vdW-DF3-opt2 predicts that PbZn4Au5 (P4/mmm) has a DOS within ~0.2 eV of E_F of 0.278 states/eV per atom. WC predicts that NiAgPd2In2 (P3m1) (on the lattice of NiAgCu2In2) has a DOS within ~0.2 eV of E_F of 0.425 states/eV per atom. PBEsol+SOC predicts that InCo3AuNi (P-6m2) has a DOS within ~0.2 eV of E_F of 1.346 states/eV per atom, a largest local spin magnetic moment μ_spin of 1.701 μB and a magnitude of the largest atomic orbital magnetic moment of 0.104 μB. SCAN predicts that Al3IrCu2 (P4/mmm) has a DOS within ~0.2 eV of E_F of 0.295 states/eV per atom. HSE06 gives Bi2SnCd (P4/mmm) a DOS within ~0.2 eV of E_F of 0.443 states/eV per atom and a mean magnitude of the group velocity on the Fermi surface of 10.64 10⁵ m/s. TM gives Ga2ZnAu (Cmcm) a DOS within ~0.2 eV of E_F of 0.266 states/eV per atom. HSE06 gives Bi2TiSb (Cmc2_1) a DOS within ~0.2 eV of E_F of 0.451 states/eV per atom, a G_VRH of 40.18 GPa, a polycrystalline Young's modulus (Hill) of 101.2 GPa, a polycrystalline Poisson's ratio ν (Hill average) of 0.259, a polycrystalline longitudinal sound velocity of 3.547 km/s and a shear sound speed (polycrystalline) of 2.023 km/s. r2SCAN predicts that Ca2IrAlO6 (C2/m) (on the lattice of Ca2IrGaO6) has a DOS within ~0.2 eV of E_F of 0.325 states/eV per atom, a spin polarisation in the vicinity of the Fermi level of -95.27 % and a largest local spin magnetic moment μ_spin of 1.088 μB. PBEsol gives CuZn5 (P4/mmm) a DOS within ~0.2 eV of E_F of 0.321 states/eV per atom. rev-vdW-DF2 gives Ni2CuTi5 (Imm2) (on the lattice of Ni2CuAl5) a DOS within ~0.2 eV of E_F of 1.331 states/eV per atom. vdW-DF3-opt1 gives Al4CoRu3 (I4/mmm) a DOS within ~0.2 eV of E_F of 0.660 states/eV per atom. r2SCAN predicts that ReV (Imma) has a DOS within ~0.2 eV of E_F of 0.490 states/eV per atom, a mean magnitude of the group velocity on the Fermi surface of 5.891 10⁵ m/s, a G_VRH of 152.4 GPa, a polycrystalline Young's modulus (Hill) of 390.8 GPa, a polycrystalline Poisson's ratio ν (Hill average) of 0.282 and a polycrystalline longitudinal sound velocity of 5.941 km/s. AM05 gives Mn2Pd3Ni (C2/m) (-1.6% uniaxial strain along [010]) a DOS within ~0.2 eV of E_F of 0.690 states/eV per atom, a spin polarisation in the vicinity of the Fermi level of -30.57 % and a largest local spin magnetic moment μ_spin of 3.927 μB. MS-PBEl gives SnAl (P-6m2) (in the InSn lattice) a DOS within ~0.2 eV of E_F of 0.531 states/eV per atom. r2SCAN gives PdPtCoCu (Pmmm) a DOS within ~0.2 eV of E_F of 0.617 states/eV per atom, a spin polarisation in the vicinity of the Fermi level of -53.61 % and a largest local spin magnetic moment μ_spin of 2.246 μB. PBEsol gives CoRe3 (P6_3/mmc) (in the Mn3Co lattice) a DOS within ~0.2 eV of E_F of 0.679 states/eV per atom. PBEsol predicts that bcc iron (-2.4% [111] uniaxial strain, lateral dimensions fixed) has a DOS within ~0.2 eV of E_F of 0.941 states/eV per atom, a mean magnitude of the group velocity on the Fermi surface of 4.268 10⁵ m/s, a spin polarisation in the vicinity of the Fermi level of 41.46 %, a largest local spin magnetic moment μ_spin of 2.041 μB, a magnetocrystalline anisotropy energy (positive for an easy axis) of -0.008 meV per atom and a magnetocrystalline anisotropy constant K (K > 0 for an easy axis) of -0.125 MJ/m³. Measurements on unstrained Fe (Im-3m) find an ordered moment of 2.2 μB (for Fe, polarized neutron diffraction). Measurements on unstrained Fe (α, Im-3m) find a magnetic anisotropy constant of 0.047 MJ/m³ (298 K). HSE06 gives Au2PdMg4 (R-3m) a DOS within ~0.2 eV of E_F of 0.292 states/eV per atom. GAM predicts that Ba2SrIrSe6 (Fm-3m) (remark: doubtful: a missing or small moment may come from starting with too little spin, or none) has a DOS within ~0.2 eV of E_F of 1.477 states/eV per atom. LDA gives AlV3 (P6_3/mmc) (remark: doubtful: the average over energy may be far from the value at the Fermi level itself, and can even change the other way) a DOS within ~0.2 eV of E_F of 1.504 states/eV per atom. PBEsol gives Sc3Cu2Ag3 (P-62m) a DOS within ~0.2 eV of E_F of 0.641 states/eV per atom, a G_VRH of 39.43 GPa, a polycrystalline Young's modulus (Hill) of 104.1 GPa, a c11 of 165.1 GPa, a c12 of 71.69 GPa and a c13 of 73.06 GPa. MS-PBEl gives A15 AuV3 (+1.5% (111) biaxial strain) a DOS within ~0.2 eV of E_F of 1.571 states/eV per atom, a total energy per atom referenced to zero strain of 1.303 meV per atom and a mean in-plane normal stress in the tension-positive convention of 2.979 GPa. r2SCAN predicts that ZnHg4Se2Te3 (C2/m) has a DOS within ~0.2 eV of E_F of 0.450 states/eV per atom. HISS gives Y6NiGe2 (P-62m) (+2% biaxial strain in the (10-10) plane, other dimensions held) a DOS within ~0.2 eV of E_F of 0.972 states/eV per atom.